Simulation summary

- Mn3 Ni1 V4 in Pmmm: r²SCAN Fermi-level density of states 0.69 per eV per atom
- Ag1 Ga2 Ir2 in P4/mbm: r²SCAN Fermi-level density of states 0.39 per eV per atom
- Ge1 Ni5 Se2 in I4/mmm: r2SCAN+rVV10 Fermi-level density of states 0.43 per eV per atom
- Ca6 In3 Pd1 in P21/m: r²SCAN Fermi-level density of states 0.46 per eV per atom
- Ag1 La2 Pd4 Zn3 in P-4m2: r²SCAN Fermi-level density of states 0.45 per eV per atom
- As2 La1 Pd1 in Cmcm: r²SCAN Fermi-level density of states 0.40 per eV per atom
- PtHg in P4/mmm: r²SCAN Fermi-level density of states 0.24 per eV per atom
- Ba5 Ca1 in C2/m: r²SCAN Fermi-level density of states 0.69 per eV per atom
- Ir1 La4 Se2 Te1 in P2/m: r2SCAN+rVV10 Fermi-level density of states 0.63 per eV per atom
- Cu2 Pd9 Sn1 in P4/mmm: r²SCAN Fermi-level density of states 0.86 per eV per atom
- Cl1 F1 Hg2 In2 in Pmc21: r2SCAN+rVV10 Fermi-level density of states 0.077 per eV per atom
- Mo1 Nb8 W2 in C2/m: r²SCAN Fermi-level density of states 0.93 per eV per atom
- B1 Nb1 Ru1 in Pmma: r²SCAN Fermi-level density of states 0.52 per eV per atom
- Na3Sr7Pt2 in Cmmm: r²SCAN Fermi-level density of states 0.47 per eV per atom
- CuAu5 in P-62m: r²SCAN Fermi-level density of states 0.29 per eV per atom
- Ba2 Ge1 Pt1 in R3m: r2SCAN+rVV10 Fermi-level density of states 0.59 per eV per atom
- Ni2 Sn1 V1 in C2/m: r²SCAN Fermi-level density of states 0.61 per eV per atom
- Ga4 In3 Mg2 in C2/c: r²SCAN Fermi-level density of states 0.37 per eV per atom
- Co5 Ir2 in C2/m: r²SCAN Fermi-level density of states 0.76 per eV per atom
- Al6 Ga1 Zn5 in C2/m: r²SCAN Fermi-level density of states 0.32 per eV per atom
- Cu1 Pd2 Ti1 in P4/mmm: r²SCAN Fermi-level density of states 0.44 per eV per atom
- Mo4 Nb2 Ta1 W2 in C2/m: r²SCAN Fermi-level density of states 0.47 per eV per atom
- Mg4In5Sn in P4/mmm: r²SCAN Fermi-level density of states 0.42 per eV per atom
- Fe1 In1 La4 in Immm: r²SCAN Fermi-level density of states 0.79 per eV per atom
- HfCo2Si2 in I4/mmm: r²SCAN Fermi-level density of states 0.40 per eV per atom
- Ac1 Am1 N2 in R-3m: r²SCAN Fermi-level density of states 0.54 per eV per atom
- Nb9 S3 Te2 in P21/m: r²SCAN Fermi-level density of states 0.49 per eV per atom
- Mn1 Pd3 Zn1 in Cmcm: r²SCAN Fermi-level density of states 0.27 per eV per atom
- Ag3MnCl2F6 in C2/m: r2SCAN+U Fermi-level density of states 0.32 per eV per atom
- Ca1 Cu1 Mg1 in P21/c: r²SCAN Fermi-level density of states 0.51 per eV per atom
- V3 Zn1 in Cmmm: r²SCAN Fermi-level density of states 0.89 per eV per atom
- S1 Si2 Te1 Zr2 in P4mm: r²SCAN Fermi-level density of states 0.12 per eV per atom